First-principles data

| compound | space group | method | calculated band gap [eV] |
|---|---|---|---|
| HfNi2Si2 | I4/mmm | revPBE | 0.00 |